YTh7C (R3m) | DFT (r2SCAN) | density 10.68 g/cm^3 | cohesive energy per atom 6.00 eV per atom